Simulation summary

reaction MoBr4* → MoBr3* + Br* on Si-terminated tetragonal MoSi2(112) precovered with 6.5 CH3 per nm², 1.24 nm² cell by rev-vdW-DF2 (remark: the layer has a lower arrangement that the search missed; the surface itself rearranges; the layer rearranges into a higher form than its reference, and a lower one may exist; may include a further rebuilding of the surface) -> Mo–Br distance in the transition state, breaking bond 3.13 Å, abs(ν_imag) at the TS, rigid slab 35 cm-1, net Bader charge of the adsorbate at the transition state -1.21 e, ΔE_ZPE‡ for the forward reaction 0.01 eV